{"formula": "orthorhombic lanthanum copper oxide", "sg": "Cmce", "case": "+0.75% shear strain between [001] and [100]", "xc": "AM05", "calculated band gap [eV]": 0.0}